DFT results

At the PBEsol on HSE06 geometries level, Ge at the Al position adjacent to La at the Al position in α-aluminum(III) oxide [No. 167] (charge +2, spin 1/2, about C1 symmetry, nucleus: O with 3 Al at 1.87 to 1.94 Å, 1 O at 2.09 Å and 1 La at 2.21 Å, 2.09 Å from the atom with the most spin) shows a Fermi contact hyperfine coupling a$_{iso}$ of ¹⁷O of -50.3 MHz, an axial component of the ¹⁷O hyperfine tensor, (A∥ − A$_{iso}$)/2 of -51.6 MHz, a nuclear quadrupole coupling constant of ¹⁷O of -3.90 MHz and an integrated spin magnetization in the atom's Voronoi volume of 0.310 electrons.

According to HSE, La at the Zr position adjacent to Ti at the Hf position in hafnium zirconate (HfZrO$_{4}$) [No. 7] (polar orthorhombic phase, Hf and Zr in alternate (001) planes, charge 0, spin 1/2, about C1 symmetry, nucleus: O with 2 Zr at 2.05 to 2.18 Å and 1 Hf at 2.11 Å, 2.62 Å from the atom with the most spin) (remark: a lower, rearranged state exists) has a Fermi contact hyperfine coupling a$_{iso}$ of ¹⁷O of -6.86 MHz, an axial component of the ¹⁷O hyperfine tensor, (A∥ − A$_{iso}$)/2 of -7.38 MHz, an integrated spin magnetization in the atom's Voronoi volume of 0.042 electrons, a PAW-sphere s spin population of the atom of 0.001 electrons and a l = 1 component of the spin population in the atom's PAW sphere of 0.037 electrons.

According to r2SCAN on HSE06 geometries, C at the O position adjacent to In at the Hf position in monoclinic hafnium(IV) oxide (charge 0, spin 1/2, on the O site with 3 Hf at a mean 2.08 Å, about C1 symmetry, nucleus: O with 1 C at 1.45 Å and 2 Hf at 2.13 to 2.15 Å, 1.45 Å from the atom with the most spin) (remark: in a test radical the isotropic part was over 25% off the all-electron value) has a Fermi contact hyperfine coupling a$_{iso}$ of ¹⁷O of -18.1 MHz and an axial component of the ¹⁷O hyperfine tensor, (A∥ − A$_{iso}$)/2 of -11.1 MHz.

At the r2SCAN on HSE06 geometries level, Cd at the Mg position in rock salt magnesium monoxide (charge +1, spin 1/2, about D2h symmetry, nucleus: O with 6 Mg at 2.09 to 2.12 Å, 2.94 Å from the atom with the most spin, mean of 4 alike) (remark: in a test radical the isotropic part was over 25% off the all-electron value) shows a Fermi contact hyperfine coupling a$_{iso}$ of ¹⁷O of -1.52 MHz and an axial component of the ¹⁷O hyperfine tensor, (A∥ − A$_{iso}$)/2 of -2.28 MHz.

According to r2SCAN on HSE06 geometries, La on Hf's site next to P on Si's site in HfSiO4 [I41/amd] (charge -1, spin 1/2, about C1 symmetry, nucleus: O with 1 P at 1.67 Å and 2 Hf at 2.07 to 2.21 Å, 1.67 Å from the atom with the most spin) (remark: this charge is never the stable one; in a test radical the isotropic part was over 25% off the all-electron value) has a Fermi contact hyperfine coupling a$_{iso}$ of ¹⁷O of -140 MHz and an axial component of the ¹⁷O hyperfine tensor, (A∥ − A$_{iso}$)/2 of -26.4 MHz.

According to HSE, F at the O position adjacent to Nb at the Zr position in m-zirconium(IV) oxide (charge 0, spin 1, on the O site with 3 Zr at a mean 2.09 Å, about C1 symmetry, nucleus: O with 3 Zr at 2.13 to 2.23 Å and 1 Nb at 2.20 Å, 2.2 Å from the atom with the most spin) has a Fermi contact hyperfine coupling a$_{iso}$ of ¹⁷O of 1.32 MHz, an axial component of the ¹⁷O hyperfine tensor, (A∥ − A$_{iso}$)/2 of -1.76 MHz, a nuclear quadrupole coupling constant of ¹⁷O of -0.76 MHz, an electric field gradient asymmetry parameter of 0.48, an integrated spin magnetization in the atom's Voronoi volume of 0.065 electrons and a l = 1 component of the spin population in the atom's PAW sphere of 0.013 electrons.

According to DD-PBE0 on HSE06 geometries, an O vacancy defect adjacent to H at an interstitial site in zirconium(IV) silicate (ZrSiO$_{4}$) [No. 141] (charge 0, spin 1/2, about Cs symmetry, nucleus: O with 1 Si at 1.62 Å and 2 Zr at 2.12 to 2.25 Å, 4.42 Å from the atom with the most spin, mean of 2 alike) (remark: this charge is never the stable one) has a Fermi contact hyperfine coupling a$_{iso}$ of ¹⁷O of -15.7 MHz, an axial component of the ¹⁷O hyperfine tensor, (A∥ − A$_{iso}$)/2 of -1.75 MHz and an integrated spin magnetization in the atom's Voronoi volume of 0.011 electrons.

At the DD-PBE0 on HSE06 geometries level, S at the O position adjacent to a native O interstitial in α-quartz silicon(IV) oxide (charge -1, spin 1/2, about C1 symmetry, nucleus: O with 2 Si at 1.61 to 1.62 Å, 2.8 Å from the atom with the most spin) (remark: this charge is never the stable one) shows a Fermi contact hyperfine coupling a$_{iso}$ of ¹⁷O of -6.06 MHz, an axial component of the ¹⁷O hyperfine tensor, (A∥ − A$_{iso}$)/2 of -2.42 MHz, a nuclear quadrupole coupling constant of ¹⁷O of -6.14 MHz and an integrated spin magnetization in the atom's Voronoi volume of 0.017 electrons.

According to HSE, Ni at the La position in hexagonal lanthanum sesquioxide (charge +1, spin 2, about Cs symmetry, nucleus: O with 1 Ni at 1.93 Å and 3 La at 2.35 Å, 1.93 Å from the atom with the most spin) (remark: a lower, rearranged state exists) has a Fermi contact hyperfine coupling a$_{iso}$ of ¹⁷O of -13.2 MHz, an axial component of the ¹⁷O hyperfine tensor, (A∥ − A$_{iso}$)/2 of -6.23 MHz, a nuclear quadrupole coupling constant of ¹⁷O of -4.10 MHz, an electric field gradient asymmetry parameter of 0.00, an integrated spin magnetization in the atom's Voronoi volume of 0.167 electrons and a PAW-sphere s spin population of the atom of 0.007 electrons.

At the r2SCAN on HSE06 geometries level, Li at the Ga position adjacent to Ti at the Ga position in beta-gallium sesquioxide [No. 12] (charge +2, spin 3/2, on the Ga site with 4 O at a mean 1.84 Å and the Ga site with 6 O at a mean 2.00 Å, about Cs symmetry, nucleus: O with 1 Li at 1.89 Å and 2 Ga at 1.89 to 2.01 Å, 2.99 Å from the atom with the most spin, mean of 2 alike) (remark: the ground state is unsure; in a test radical the isotropic part was over 25% off the all-electron value) shows a Fermi contact hyperfine coupling a$_{iso}$ of ¹⁷O of -34.3 MHz and an axial component of the ¹⁷O hyperfine tensor, (A∥ − A$_{iso}$)/2 of -38.3 MHz.

At the DD-PBE0 on HSE06 geometries level, Au at the Ge position in argutite (germanium(IV) oxide) (charge -1, spin 1, about D2h symmetry, nucleus: O with 2 Ge at 1.81 Å and 1 Au at 2.07 Å, 2.07 Å from the atom with the most spin, mean of 2 alike) shows a Fermi contact hyperfine coupling a$_{iso}$ of ¹⁷O of -71.6 MHz, an axial component of the ¹⁷O hyperfine tensor, (A∥ − A$_{iso}$)/2 of -10.2 MHz, a nuclear quadrupole coupling constant of ¹⁷O of 8.31 MHz and an integrated spin magnetization in the atom's Voronoi volume of 0.120 electrons.

At the PBEsol on HSE06 geometries level, vanadium at the Ti position in rutile titanium(IV) oxide (charge 0, spin 1/2, about C2v symmetry, nucleus: O with 1 V at 1.73 Å and 2 Ti at 2.11 to 2.12 Å, 1.73 Å from the atom with the most spin) (remark: its structure isn't quite that of the measured centre) shows a Fermi contact hyperfine coupling a$_{iso}$ of ¹⁷O of 5.29 MHz, an axial component of the ¹⁷O hyperfine tensor, (A∥ − A$_{iso}$)/2 of 2.34 MHz, a nuclear quadrupole coupling constant of ¹⁷O of 0.66 MHz and an integrated spin magnetization in the atom's Voronoi volume of -0.041 electrons.

According to DD-PBE0 on HSE06 geometries, Al at the Y position adjacent to Hf at the Y position in bixbyite yttrium sesquioxide (charge 0, spin 1/2, on the Y site with 6 O at a mean 2.28 Å and the Y site with 6 O at a mean 2.28 Å, about C1 symmetry, nucleus: O with 1 Hf at 2.08 Å and 3 Y at 2.27 to 2.33 Å, 4.16 Å from the atom with the most spin) has a Fermi contact hyperfine coupling a$_{iso}$ of ¹⁷O of -14.8 MHz, an axial component of the ¹⁷O hyperfine tensor, (A∥ − A$_{iso}$)/2 of -2.48 MHz, a nuclear quadrupole coupling constant of ¹⁷O of -0.89 MHz and an integrated spin magnetization in the atom's Voronoi volume of 0.055 electrons.

According to HSE, Ti on In's site next to interstitial O in bixbyite In2O3 [Ia-3] (charge +2, spin 1/2, on the In site with 6 O at a mean 2.19 Å, about C1 symmetry, nucleus: O with 1 O at 1.31 Å, 1 Ti at 2.13 Å and 1 In at 2.27 Å, part of the defect and with the most spin) has a Fermi contact hyperfine coupling a$_{iso}$ of ¹⁷O of -46.9 MHz, an axial component of the ¹⁷O hyperfine tensor, (A∥ − A$_{iso}$)/2 of -94.0 MHz, an integrated spin magnetization in the atom's Voronoi volume of 0.531 electrons, a PAW-sphere s spin population of the atom of 0.009 electrons and a l = 1 component of the spin population in the atom's PAW sphere of 0.450 electrons.

At the r2SCAN on HSE06 geometries level, Al at the Si position adjacent to B at the Si position in disilicon dinitride oxide (Si$_{2}$N$_{2}$O) [No. 36] (charge -1, spin 1/2, about C1 symmetry, nucleus: O with 1 B at 1.46 Å and 1 Si at 1.61 Å, 2.42 Å from the atom with the most spin) (remark: in a test radical the isotropic part was over 25% off the all-electron value) shows a Fermi contact hyperfine coupling a$_{iso}$ of ¹⁷O of -25.1 MHz and an axial component of the ¹⁷O hyperfine tensor, (A∥ − A$_{iso}$)/2 of -7.87 MHz.